DFT results

Compound; Space group; System; Functional; Remark; Ionisation energy [eV]; experiment
Pb5Se2Te3; C2/m; (010) surface, 9.5 Å film; DFT-PBEsol; -; 4.5; -
SnGe2SeTe2(010) slab; Cm; 6.3 Å slab; HSE06@PBE; -; 4.8; -
AuCrO2(11-20) slab; R-3m; 6.1 Å slab; DFT-PBE; -; 4.3; -
CsLiS(11-20) slab; P63/mmc; 8.5 Å slab; HSE06@PBE; -; 4.3; -
rutile SnO2(001) slab; P42/mnm; 8.0 Å slab; SCAN; -; 6.8; SnO2 (P42/mnm): ionisation energy 8.6 eV
GeBiSbTe4; -; two-dimensional (2D) nanosheet; DFT-PBE; -; 5.1; -
monoclinic Sc2O3(100) slab; -; 17.2 Å slab; DFT-PBE; -; 5.8; -
ordered Sb2Se1.5Te1.5; C2/m; two-dimensional (2D) nanosheet, 1 ML; PBE+D3(BJ); -; 5.1; -
Cs2SnCl6; Fm-3m; (111) surface, 17.3 Å film; revPBE; -; 6.7; -
Bi2Sb2SeSTe4; Cm; two-dimensional (2D) nanosheet, 1 ML; PBE0@PBE; doubtful; 6.1; -
ordered In0.5Al0.5P(010) slab; Pmc21; 13.8 Å slab; DFT-PBEsol; -; 5.4; -
NaBiCl4; C2/m; sheet, 1 layer; DFT-r2SCAN; -; 7.9; -